Calculated properties

Compound  Symmetry  Method  Remark  Calculated E$_{g}$^dir [eV]
Cl (chlorine)  R$\bar{3}$m, #166  r2SCAN+D3(BJ)  doubtful: two programs disagree under rVV10  1.810